Simulation summary

DFT-r2SCAN run on magnesium rhodium germanide MgRhGe₄ (space group I4/mcm) finished: electric field gradient Vzz at Mg = -1.79 ×10²¹ V/m², asymmetry parameter of the electric field gradient at Mg = 0.00, Mg quadrupolar coupling constant CQ (absolute value) = 8.62 MHz, maximum magnesium nuclear quadrupole resonance (NQR) frequency = 2.58 MHz, electric field gradient Vzz at Rh = -2.02 ×10²¹ V/m², asymmetry parameter of the electric field gradient at Rh = 0.00
DFT-r2SCAN run on Ag-Au-In compound Ag₂Au₃In (space group Pmmn) finished: electric field gradient Vzz at Ag = -3.60 ×10²¹ V/m², asymmetry parameter of the electric field gradient at Ag = 0.58
r2SCAN+rVV10 run on C₁₁H₉F₂N₃O (space group P1̄) finished: electric field gradient Vzz at O = -17.7 ×10²¹ V/m², asymmetry parameter of the electric field gradient at O = 0.23, O quadrupolar coupling constant CQ (absolute value) = 11.0 MHz, maximum oxygen nuclear quadrupole resonance (NQR) frequency = 3.26 MHz
DFT-r2SCAN run on chromium selenide Cr₂Se₃ (space group R3̄c) finished: electric field gradient Vzz at Cr = 0.26 ×10²¹ V/m², asymmetry parameter of the electric field gradient at Cr = 0.00, Cr quadrupolar coupling constant CQ (absolute value) = 0.938 MHz, maximum chromium nuclear quadrupole resonance (NQR) frequency = 0.469 MHz, electric field gradient Vzz at Se = -9.10 ×10²¹ V/m², asymmetry parameter of the electric field gradient at Se = 0.08
DFT-r2SCAN run on Nb-Fe-Al compound Nb₃Fe₈Al (space group P3m1) finished: electric field gradient Vzz at Al = 0.04 ×10²¹ V/m²
r2SCAN+U run on Mg14CoMnO16 (space group P4/mmm) finished: electric field gradient Vzz at Co = 10.7 ×10²¹ V/m², asymmetry parameter of the electric field gradient at Co = 0.07, Co quadrupolar coupling constant CQ (absolute value) = 109 MHz, maximum cobalt nuclear quadrupole resonance (NQR) frequency = 23.3 MHz, electric field gradient Vzz at Mn = -1.86 ×10²¹ V/m², asymmetry parameter of the electric field gradient at Mn = 0.00
DFT-r2SCAN run on CsCuScS3 (space group Cmcm) finished: electric field gradient Vzz at Cs = 9.47 ×10²¹ V/m², asymmetry parameter of the electric field gradient at Cs = 0.35, Cs quadrupolar coupling constant CQ (absolute value) = 0.786 MHz, maximum cesium nuclear quadrupole resonance (NQR) frequency = 0.166 MHz, electric field gradient Vzz at Cu = 4.32 ×10²¹ V/m², asymmetry parameter of the electric field gradient at Cu = 0.51
DFT-r2SCAN run on palladium oxide PdO₂ (space group Pnnm) finished: electric field gradient Vzz at O = -16.0 ×10²¹ V/m², asymmetry parameter of the electric field gradient at O = 0.18, O quadrupolar coupling constant CQ (absolute value) = 9.90 MHz, maximum oxygen nuclear quadrupole resonance (NQR) frequency = 2.95 MHz
DFT-r2SCAN run on Ta3Cr8Ga (space group P3m1) finished: electric field gradient Vzz at Ga = 0.01 ×10²¹ V/m²
DFT-r2SCAN run on titanium manganese phosphide TiMnP (space group P6̄2m) finished: electric field gradient Vzz at Ti = -2.09 ×10²¹ V/m², asymmetry parameter of the electric field gradient at Ti = 0.54, Ti quadrupolar coupling constant CQ (absolute value) = 12.5 MHz, maximum titanium nuclear quadrupole resonance (NQR) frequency = 2.59 MHz, electric field gradient Vzz at Mn = -0.82 ×10²¹ V/m², asymmetry parameter of the electric field gradient at Mn = 0.02
r2SCAN+rVV10 run on NaBiSn2Br8 (space group P2/m) finished: electric field gradient Vzz at Na = 0.49 ×10²¹ V/m², asymmetry parameter of the electric field gradient at Na = 0.41, Na quadrupolar coupling constant CQ (absolute value) = 1.23 MHz, maximum sodium nuclear quadrupole resonance (NQR) frequency = 0.630 MHz, electric field gradient Vzz at Bi = 5.78 ×10²¹ V/m², asymmetry parameter of the electric field gradient at Bi = 0.04
DFT-r2SCAN run on Ca-Cu-Ga compound Ca₃CuGa₂ (space group Pnma) finished: electric field gradient Vzz at Cu = 6.19 ×10²¹ V/m², asymmetry parameter of the electric field gradient at Cu = 0.64, Cu quadrupolar coupling constant CQ (absolute value) = 33.0 MHz, maximum copper nuclear quadrupole resonance (NQR) frequency = 17.6 MHz
r2SCAN+rVV10 run on Cl₆Cs₂GeSr (space group Fm3̄m) finished: electric field gradient Vzz at Cs = 0.00 ×10²¹ V/m², electric field gradient Vzz at Sr = 0.00 ×10²¹ V/m², electric field gradient Vzz at Ge = 0.00 ×10²¹ V/m², electric field gradient Vzz at Cl = 6.55 ×10²¹ V/m², asymmetry parameter of the electric field gradient at Cl = 0.00, Cl quadrupolar coupling constant CQ (absolute value) = 12.9 MHz
r2SCAN+rVV10 run on strontium palladium arsenide Sr₃PdAs₄ (space group Immm) finished: electric field gradient Vzz at As = 25.0 ×10²¹ V/m², asymmetry parameter of the electric field gradient at As = 0.70, As quadrupolar coupling constant CQ (absolute value) = 188 MHz, maximum arsenic nuclear quadrupole resonance (NQR) frequency = 101 MHz
DFT-r2SCAN run on α′-Ag₃In (space group Pm3̄m) finished: electric field gradient Vzz at Ag = -2.98 ×10²¹ V/m², asymmetry parameter of the electric field gradient at Ag = 0.00, electric field gradient Vzz at In = 0.00 ×10²¹ V/m²
r2SCAN+U run on potassium neptunium hafnium oxide K₂NpHfO₆ (space group Fm3̄m) finished: electric field gradient Vzz at K = 0.00 ×10²¹ V/m², electric field gradient Vzz at Np = 0.00 ×10²¹ V/m², electric field gradient Vzz at Hf = 0.00 ×10²¹ V/m², electric field gradient Vzz at O = 3.08 ×10²¹ V/m², asymmetry parameter of the electric field gradient at O = 0.00, O quadrupolar coupling constant CQ (absolute value) = 1.91 MHz
r2SCAN+U run on TlBa₂Cu₂CmO₇ (space group Pmm2) finished: electric field gradient Vzz at Tl = -40.8 ×10²¹ V/m², asymmetry parameter of the electric field gradient at Tl = 0.77, electric field gradient Vzz at Ba = -5.68 ×10²¹ V/m², asymmetry parameter of the electric field gradient at Ba = 0.17, Ba quadrupolar coupling constant CQ (absolute value) = 32.4 MHz, maximum barium nuclear quadrupole resonance (NQR) frequency = 16.3 MHz
r2SCAN+rVV10 run on C₆H₁₇NO₂P₂ (space group P1̄) finished: electric field gradient Vzz at N = -11.4 ×10²¹ V/m², asymmetry parameter of the electric field gradient at N = 0.23, N quadrupolar coupling constant CQ (absolute value) = 5.64 MHz, maximum nitrogen nuclear quadrupole resonance (NQR) frequency = 4.55 MHz
r2SCAN+rVV10 run on cesium terbium plutonium sulfide Cs₃Tb₃PuS₈ (space group R3̄m) finished: electric field gradient Vzz at Cs = -15.2 ×10²¹ V/m², asymmetry parameter of the electric field gradient at Cs = 0.44, Cs quadrupolar coupling constant CQ (absolute value) = 1.26 MHz, maximum cesium nuclear quadrupole resonance (NQR) frequency = 0.265 MHz
DFT-r2SCAN run on Mg2ZnInGa (space group P21/m) finished: electric field gradient Vzz at Zn = 2.07 ×10²¹ V/m², asymmetry parameter of the electric field gradient at Zn = 0.44, Zn quadrupolar coupling constant CQ (absolute value) = 6.11 MHz, maximum zinc nuclear quadrupole resonance (NQR) frequency = 1.77 MHz, electric field gradient Vzz at In = 11.4 ×10²¹ V/m², asymmetry parameter of the electric field gradient at In = 0.53
DFT-r2SCAN run on Ti-Co-Ga compound Ti₂Co₄Ga₃ (space group P3̄m1) finished: electric field gradient Vzz at Ti = 1.56 ×10²¹ V/m², asymmetry parameter of the electric field gradient at Ti = 0.00, Ti quadrupolar coupling constant CQ (absolute value) = 9.30 MHz, maximum titanium nuclear quadrupole resonance (NQR) frequency = 1.99 MHz
DFT-r2SCAN run on ordered W₀.₅Mo₀.₅Rh₃ (space group P6̄m2) finished: electric field gradient Vzz at W = -6.14 ×10²¹ V/m², asymmetry parameter of the electric field gradient at W = 0.00, electric field gradient Vzz at Mo = -2.55 ×10²¹ V/m², asymmetry parameter of the electric field gradient at Mo = 0.00, Mo quadrupolar coupling constant CQ (absolute value) = 1.36 MHz, maximum molybdenum nuclear quadrupole resonance (NQR) frequency = 0.407 MHz
DFT-r2SCAN run on ZrRhIrGa (space group I-4m2) finished: electric field gradient Vzz at Ga = 0.84 ×10²¹ V/m², asymmetry parameter of the electric field gradient at Ga = 0.00, Ga quadrupolar coupling constant CQ (absolute value) = 3.49 MHz, maximum gallium nuclear quadrupole resonance (NQR) frequency = 1.74 MHz
DFT-r2SCAN run on Ti-Pd-Zn compound TiPd₆Zn₅ (space group P2/m) finished: electric field gradient Vzz at Ti = -1.62 ×10²¹ V/m², asymmetry parameter of the electric field gradient at Ti = 0.27, Ti quadrupolar coupling constant CQ (absolute value) = 9.67 MHz, maximum titanium nuclear quadrupole resonance (NQR) frequency = 2.06 MHz